DFT results

Ti<sub>2</sub>VIn (P4/mmm, #123) / r2SCAN meta-GGA / heat of formation -0.2 eV atom⁻¹
ordered HfSe<sub>1.5</sub>S<sub>1.5</sub> (Pm, #6) / r²SCAN+D4 / heat of formation -1.2 eV atom⁻¹
Nd<sub>4</sub>Cu<sub>2</sub>O<sub>7</sub> (C2/m, #12) / r²SCAN+U+rVV10 / heat of formation -3.0 eV atom⁻¹
Mg<sub>2</sub>Nb<sub>2</sub>O<sub>7</sub> (C2/m, #12) / r2SCAN meta-GGA / heat of formation -2.9 eV atom⁻¹
UMn (I213) / r2SCAN meta-GGA / heat of formation 0.1 eV atom⁻¹
In2SnO5 (Cmcm) / r²SCANh / heat of formation -1.8 eV atom⁻¹
GeSe2 (I-42d) / r2SCAN meta-GGA / heat of formation -0.3 eV atom⁻¹; vs experimental value: GeSe2 (phase not stated): formation enthalpy -90 kJ/mol (298 K)
AuInO2 (P63/mmc) / r2SCAN meta-GGA / heat of formation -1.2 eV atom⁻¹
ErZn<sub>2</sub> (Imma, #74) / DFT (PBEsol) / heat of formation -0.4 eV atom⁻¹
Rh<sub>3</sub>Pd<sub>2</sub> (R-3m, #166) / r²SCAN+rVV10 / heat of formation 0.0 eV atom⁻¹
Ca<sub>2</sub>VCl<sub>6</sub> (C2/m, #12) / r²SCAN+U+rVV10 / heat of formation -2.3 eV atom⁻¹
MgZr<sub>8</sub> (I4/mmm, #139) / r2SCAN meta-GGA / heat of formation 0.1 eV atom⁻¹
Ca<sub>2</sub>IrO<sub>3</sub> (Immm, #71) / r2SCAN meta-GGA / heat of formation -2.2 eV atom⁻¹
CsSnSe<sub>3</sub> (P-1, #2) / r²SCAN+rVV10 / heat of formation -0.8 eV atom⁻¹
BaAg2Sn2 (I4/mmm) / r2SCAN meta-GGA / heat of formation -0.4 eV atom⁻¹
LaWBO<sub>6</sub> (P2<sub>1</sub>, #4) / HSE06 hybrid DFT / heat of formation -2.8 eV atom⁻¹